ScNi (Pm-3m, #221) | r²SCAN | shear modulus of elasticity: 50 GPa | Young's modulus E: 130 GPa
HfTi3Ir4GeSb3 (P-4m2, #115) | r²SCAN | shear modulus of elasticity: 52 GPa | Young's modulus E: 142 GPa